Crystal & Symmetry & System & Theory & Result & measured \\
\hline
NbOsP & F-43m & - & PBEsol+DMFT & max. long-lived d moment (PM state) 0.000 μ_B; instantaneous d-shell moment (maximum over sites) 1.640 μ_B & - \\
VNIF$_{3}$ & P$\bar{1}$ & - & r²SCANh & calculated direct band gap 2.276 eV & - \\
Al$_{3}$In$_{3}$P$_{5}$Sb & Cm & - & PET-OMat-S (machine-learned potential) & formation enthalpy -0.3 eV atom⁻¹ & - \\
SnRuMg & Pmmm & - & DFT-HSE06 & bulk modulus K 104 GPa & - \\
InSb-I & - & +3.6% [110] uniaxial strain, lateral dimensions fixed & HISS+SOC & calculated VBM–CBM gap 0.2 eV & unstrained InSb (F-43m): band gap 0.17 eV (298 K, direct) \\
half-Heusler CoTiAs & - & - & DFT (LDA) & isotropic Poisson ratio (VRH) 0.277; polycrystalline P-wave velocity 6.741 km/s; aggregate shear-wave velocity V$_{S}$ 3.746 km/s; elastic Debye temperature θ$_{D}$ 517.6 K & - \\
Al$_{3}$InPSb$_{3}$ & R3m & - & DFT-PBEsol & formation enthalpy -0.2 eV atom⁻¹ & - \\
SnAg$_{2}$Cu$_{2}$Sb & P4mm & - & DFT-PBEsol & DOS near E$_{F}$ (about ±0.2 eV) 0.300 states/eV per atom; polycrystalline shear modulus in the Voigt-Reuss-Hill approximation 32.19 GPa; Young's modulus (Voigt–Reuss–Hill average) 87.16 GPa; elastic modulus C$_{11}$ 129.1 GPa; elastic modulus C$_{12}$ 76.43 GPa; elastic modulus C$_{13}$ 81.09 GPa & - \\